Within r2SCAN meta-GGA, the (102) surface of HgZnS2 (I-42d) is found to have a γ_surf of 0.4 J/m2.
Within r2SCAN meta-GGA, the (112) facet of Ho3Cu7Si4 (C2/m) is found to have a γ_surf of 1.5 J/m2.
Within r2SCAN meta-GGA, the (110) facet of rock-salt lead polonide is found to have a γ_surf of 0.3 J/m2.
The (010) facet of Zn2WO4 (C2/c) was studied in r2SCAN meta-GGA, where its γ_surf equals 0.3 J/m2.
Within r2SCAN meta-GGA, the (10-1) surface of ScTa2C3 (C2/m) is found to have a γ_surf of 1.6 J/m2.
The (130) facet of ZnRuO4 (Cmmm) was studied in r2SCAN meta-GGA, where its γ_surf equals 0.8 J/m2.
Within r2SCAN meta-GGA, the (110) facet of PrPt3B (P4mm) is found to have a γ_surf of 1.5 J/m2.
Within r2SCAN meta-GGA, the (10-11) facet of Sn5W8O22 (P6_3/m) (remark: may be polar) is found to have a γ_surf of 0.8 J/m2.
Within r2SCAN meta-GGA, the (10-10) facet of Y7Pt3 (P6_3mc) is found to have a γ_surf of 1.1 J/m2.
Within r2SCAN meta-GGA, the (111) facet of CaBe2Ge2-type CeNi2As2 is found to have a γ_surf of 1.1 J/m2.
The (010) facet of HfGaGe (Cmcm) was studied in r2SCAN meta-GGA, where its γ_surf equals 1.2 J/m2.
The (311) facet of PaB12 (Fm-3m) was studied in r2SCAN+rVV10, where its γ_surf equals 3.3 J/m2.